{"compound": "ordered Al0.25Ga0.75N", "space_group": "No. 8", "method": "r2SCAN", "crystallographic density Dx [g cm⁻³]": 5.429, "mean nearest-neighbour (NN) spacing [Å]": 1.924, "lattice parameter a [Å]": 11.66, "unit cell dimension b [Å]": 3.167, "cell parameter along the c axis [Å]": 10.97, "lattice parameter β (conventional cell) [°]": 118.0}
{"compound": "Al5W", "space_group": "No. 182", "system": "(10-10) facet, 8.4 Å thick layer", "method": "LDA", "WF [eV]": 4.4}
{"compound": "NiCoSi4", "space_group": "No. 123", "system": "point defect V_Si^{0}, 24-atom supercell", "method": "r2SCAN", "electronic DOS in a window of about ±0.4 eV centered on the Fermi energy [states/eV per atom]": 0.286}
{"compound": "MgGeO3", "space_group": "No. 12", "system": "point defect Ge_Mg^{0}, 30-atom cell, μi = μi(pure element)", "method": "MACE-MPA-0 (machine-learned potential)", "formation energy E_f [eV]": 4.8}